First-principles data

PbPTe3, sheet by HSE06@PBE => theoretical energy band gap 1.46 eV